First-principles data

Crystal & Space group & System & Functional & Remark & Lowest Γ-point phonon frequency excluding acoustic modes (imaginary reported as negative) [1/cm] \\
\hline
orthorhombic InAuSb$_{2}$ & Pmm2, #25 & at the lattice parameters of InGaSb$_{2}$ & hybrid DFT (HSE06) & doubtful: the cells may differ in a second way, such as a distortion that only some of them made, so their differences needn't come from the stated change & 18.24 \\
orthorhombic BaCaIrAgN & Imma, #74 & (001)-plane biaxial strain: +0.5% & DFT (PBEsol) & - & 15.26 \\
W2SO5 & P4mm & - & PBE0 & - & -51.12 \\
tetragonal plumbic oxide & I4$_{1}$/amd, #141 & +3% equibiaxial strain in (100), other strain components zero & DFT (PBEsol) & - & 77.66 \\